clean (110) surface of InAs, reaction PH3(g) → PH2* + H* (dissociative adsorption; PH2 goes to the In atom and H to the As atom) at two bonded surface atoms (bare In and bare As), cell cross-section 1.57 nm² parallel to the surface / r2SCAN+rVV10 / R(P-In) in the transition-state geometry, new bond: 2.58 Å / R(H-As) in the transition-state geometry, new bond: 1.73 Å / R(P-H) in the transition-state geometry, bond broken: 1.84 Å / ν_i(TS), lower bound: 812 cm⁻¹